Simulation summary

RbBa3(N3)Te3 (P2/m); DD-r2SCANH with spin-orbit coupling; smallest vertical gap relative to the band gap E_g, both from DD-r2SCANH: 0.00 eV
HP3-SiS2; DD-r2SCANH; smallest vertical gap relative to the band gap E_g, both from DD-r2SCANH: 0.14 eV